formula; case; theory; remark; VBM position with the wurtzite VBM as zero, anion-aligned [eV]; conduction-band offset relative to the wurtzite phase, aligned at the anions [eV]
zinc blende Al0.67Sc0.33N with Gd on 16.7% of the cation sites; stress-free, one quasi-random Al24Sc16Gd8N48 cell; HSE06 on r²SCAN+rVV10 geometries; "not checked against measurements; 4f levels left out"; -0.07; -0.43